{"formula": "orthorhombic MgCd3S2Se2", "sg": "Amm2", "case": "(010) plane strained biaxially by -1.2%", "xc": "SevenNet-0 (machine-learned potential)", "ΔE vs. the undeformed cell [meV per atom]": 1.651, "mean in-plane stress σ∥ (positive = tensile) [GPa]": -0.781}
{"formula": "Bi4Sb2Te5Se", "sg": "P3m1", "case": "+3% biaxial strain in the (0001) plane, other dimensions held", "xc": "PBE+D3(BJ)", "ΔE vs. the undeformed cell [meV per atom]": 17.35, "mean in-plane stress σ∥ (positive = tensile) [GPa]": 2.707}
{"formula": "orthorhombic Nb2AsP", "sg": "Imm2", "case": "uniaxial [100] strain of +1%, laterally clamped", "xc": "PBE", "ΔE vs. the undeformed cell [meV per atom]": 1.573, "longitudinal stress in uniaxial tension (+) or compression (−) [GPa]": 2.917}
{"formula": "LaYCr2O6", "sg": "R3", "case": "-1% uniaxial strain along [0001]", "xc": "MACE-MPA-0 (machine-learned potential)", "ΔE vs. the undeformed cell [meV per atom]": 0.631, "longitudinal stress in uniaxial tension (+) or compression (−) [GPa]": -1.704}
{"formula": "cubic Bi2O3", "sg": "Fd-3m", "case": "(111) plane strained biaxially by +1%", "xc": "PET-OMAD-S+D3(BJ) (machine-learned potential)", "ΔE vs. the undeformed cell [meV per atom]": 0.902, "mean in-plane stress σ∥ (positive = tensile) [GPa]": 0.852}
{"formula": "rhombohedral PbSi5N8", "sg": "R-3m", "case": "(0001) plane strained biaxially by +1.5%", "xc": "GFN1-xTB (tight binding)", "ΔE vs. the undeformed cell [meV per atom]": 6.195, "mean in-plane stress σ∥ (positive = tensile) [GPa]": 6.610}
{"formula": "cubic SrTiO3", "sg": "Pm-3m", "case": "+0.8% axial strain in the [111] direction", "xc": "PBE+U", "ΔE vs. the undeformed cell [meV per atom]": 0.666, "longitudinal stress in uniaxial tension (+) or compression (−) [GPa]": 2.121}
{"formula": "M'-YTaO4", "case": "-0.5% axial strain in the [010] direction", "xc": "PET-OMAD-S (machine-learned potential)", "ΔE vs. the undeformed cell [meV per atom]": 0.138, "longitudinal stress in uniaxial tension (+) or compression (−) [GPa]": -0.756}
{"formula": "monoclinic Cu2InAlO4", "sg": "C2/m", "case": "(010) plane strained biaxially by +1%", "xc": "PBEsol", "ΔE vs. the undeformed cell [meV per atom]": 2.461, "mean in-plane stress σ∥ (positive = tensile) [GPa]": 3.513}
{"formula": "WS2", "case": "two-dimensional crystal, in-plane strain: +1%, biaxial", "xc": "Stillinger-Weber (force field)", "ΔE vs. the undeformed cell [meV per atom]": 2.699, "avg. in-plane σ2D (tension > 0) [N/m]": 1.495}
{"formula": "PbZrO3", "sg": "P4mm", "case": "+3.6% biaxial strain in the (100) plane", "xc": "SevenNet-0+D3(BJ) (machine-learned potential)", "ΔE vs. the undeformed cell [meV per atom]": 22.87, "mean in-plane stress σ∥ (positive = tensile) [GPa]": 6.143}
{"formula": "Co2Ni2GeSi3", "sg": "Pm", "case": "+2% uniaxial strain along [001]", "xc": "MACE-MPA-0 (machine-learned potential)", "ΔE vs. the undeformed cell [meV per atom]": 2.001, "longitudinal stress in uniaxial tension (+) or compression (−) [GPa]": 2.584}
{"formula": "trigonal MgZnTe2", "sg": "P3m1", "case": "+1.6% equibiaxial strain in (0001), other strain components zero", "xc": "CHGNet 0.3.0 (machine-learned potential)", "ΔE vs. the undeformed cell [meV per atom]": 4.596, "mean in-plane stress σ∥ (positive = tensile) [GPa]": 1.300}
{"formula": "trigonal MgCdS2", "sg": "P3m1", "case": "-1% axial strain in the [11-20] direction", "xc": "CHGNet 0.3.0 (machine-learned potential)", "ΔE vs. the undeformed cell [meV per atom]": 0.179, "longitudinal stress in uniaxial tension (+) or compression (−) [GPa]": -0.217}
{"formula": "rutile SnO2", "case": "+2.4% equibiaxial strain in (110), other strain components zero", "xc": "LAK", "ΔE vs. the undeformed cell [meV per atom]": 22.73, "mean in-plane stress σ∥ (positive = tensile) [GPa]": 12.23}
{"formula": "monoclinic Bi2Sb2Se3STe2", "sg": "Pm", "case": "+1.5% shear, axes [100] and [010]", "xc": "PBE+D3(BJ)", "ΔE vs. the undeformed cell [meV per atom]": 0.566, "shear stress [GPa]": 0.422}
{"formula": "trigonal Ag2Al3", "sg": "P-3m1", "case": "-3% axial strain in the [0001] direction", "xc": "PET-OMat-S (machine-learned potential)", "ΔE vs. the undeformed cell [meV per atom]": 5.564, "longitudinal stress in uniaxial tension (+) or compression (−) [GPa]": -3.301}
{"formula": "HfZr2SnO8", "sg": "Amm2", "case": "-0.5% biaxial strain in the (010) plane", "xc": "CHGNet 0.3.0 (machine-learned potential)", "ΔE vs. the undeformed cell [meV per atom]": 0.315, "mean in-plane stress σ∥ (positive = tensile) [GPa]": -0.928}
{"formula": "cubic CsKSiF6", "sg": "F-43m", "case": "+1.5% axial strain in the [110] direction", "xc": "PET-OMAD-S (machine-learned potential)", "ΔE vs. the undeformed cell [meV per atom]": 0.161, "longitudinal stress in uniaxial tension (+) or compression (−) [GPa]": 0.196}
{"formula": "willemite-II Si3N4", "case": "(001) plane strained biaxially by +2%", "xc": "PBEsol", "ΔE vs. the undeformed cell [meV per atom]": 8.473, "mean in-plane stress σ∥ (positive = tensile) [GPa]": 7.223}
{"formula": "hexagonal Hf2Ru2AsP", "sg": "P-6", "case": "(0001) plane strained biaxially by +1%", "xc": "SevenNet-0 (machine-learned potential)", "ΔE vs. the undeformed cell [meV per atom]": 1.384, "mean in-plane stress σ∥ (positive = tensile) [GPa]": 1.472}
{"formula": "anti-K2NiF4-type Ba4Sb2O", "case": "-1.5% axial strain in the [110] direction", "xc": "PBE+D3(BJ)", "ΔE vs. the undeformed cell [meV per atom]": 1.714, "longitudinal stress in uniaxial tension (+) or compression (−) [GPa]": -1.062}
{"formula": "trigonal InGaNAs", "sg": "P3m1", "case": "+2.4% axial strain in the [0001] direction", "xc": "PET-OMAD-S (machine-learned potential)", "ΔE vs. the undeformed cell [meV per atom]": 5.074, "longitudinal stress in uniaxial tension (+) or compression (−) [GPa]": 3.491}
{"formula": "Pt", "sg": "Fm-3m", "case": "-1.5% biaxial strain in the (001) plane", "xc": "GFN1-xTB (tight binding)", "ΔE vs. the undeformed cell [meV per atom]": 0.246, "mean in-plane stress σ∥ (positive = tensile) [GPa]": -0.524}